First-principles data

BaCdO2 (Pnma), (011) surface; DFT (r2SCAN); surface energy: 0.86 J/m2